HISS gives N on O's site in amorphous InGaZnO4 of low density (4.75 g/cm³) (at an O site originally bonded to Ga at 1.82 Å, In at 2.06 Å, In at 2.11 Å) (remark: a learned potential made the glass; not checked against measurements, and a related check on crystals missed; a single hole may be bound too weakly; one site in one model) a donor ionization energy (1+/0) of 1.54 eV, a transition level ε(0/1−) measured down from the CBM of 0.52 eV, a transition level ε(1+/0) measured from the VBM of 2.07 eV and an acceptor ionization energy (0/1−) of 3.09 eV.